Calculated properties

With r²SCAN, we obtain for the manganese cobalt indium nitride MnCo₂InN in No. 123 (-1.6% [001] uniaxial strain) (remark: doubtful) a volume of 12 Å³ per atom.